First-principles data

Calculations on C17H12ClNO (space group P-1, No. 2) with r2SCAN+rVV10 yield a field gradient Vzz (O) of -13.0 ×10²¹ V/m², a field gradient's asymmetry (O) of 0.74, a quadrupole coupling size (O) of 8.02 MHz, a highest NQR line (O) of 2.22 MHz, a field gradient Vzz (N) of -4.32 ×10²¹ V/m² and a field gradient's asymmetry (N) of 0.66. Calculations on Br6 Cs1 Sn1 Tl1 (space group P312, No. 149) with r2SCAN+rVV10 yield a field gradient Vzz (Sn) of -0.043 ×10²¹ V/m², a field gradient's asymmetry (Sn) of 0.00, a field gradient Vzz (Br) of 38.6 ×10²¹ V/m², a field gradient's asymmetry (Br) of 0.16, a quadrupole coupling size (Br) of 288 MHz and a highest NQR line (Br) of 145 MHz.